Simulation summary

Calculations on orthorhombic TmRuGe (space group Pnma) with r2SCAN yield an elastic tensor component C44 of 55.3 GPa, an elastic tensor component C55 of 45.8 GPa and an elastic tensor component C66 of 67.0 GPa. With r2SCAN+rVV10, we obtain for hexagonal La2SiTe (space group P6_3/mmc) a distance between the nearest lanthanum and silicon atoms of 3.07 Å and a distance between the nearest lanthanum and tellurium atoms of 3.35 Å.